non-crystalline In–Ga–Zn oxide with [In]:[Ga]:[Zn] = 3:2:1, O atom (neighbours Ga at 1.93 Å (which has 4 O), In at 2.18 Å (6 O), In at 2.26 Å (4 O), In at 2.27 Å (6 O); 2.56 Å from the defect) at an O vacancy (charge 0; the missing O was bonded to 2 In and 1 Ga; nearest metals In at 1.5 Å, In at 1.8 Å, Ga at 2.2 Å, In at 3.6 Å and Ga at 3.7 Å) / r2SCAN with a full core hole (remark: such values missed their lab check; a learned potential made the glass; the structure isn't a minimum in HSE06) / O K-edge onset energy relative to that of the same atom in the defect-free cell -0.61 eV / shift in the center of gravity of the O K-edge absorption relative to the same atom without the defect -0.11 eV